Computed values

- α-cristobalite SiO₂(101) surface with 4.9 single silanol groups per nm², band of the O-H stretch of weakly hydrogen-bonded OH bonded to Si (the higher in wavenumber of 2 such; one mode per cell) at the reacting site before the step O-HfBr3* + H → O-HfBr2* + HBr (earlier: HfBr4 binds at O-H and loses Br as HBr), simulation cell of 1.6 nm²: DFT-PBEsol (remark: not checked against measurements; rough, from few k-points) IR band intensity per simulation cell (sum over both field directions parallel to the surface) 300 km/mol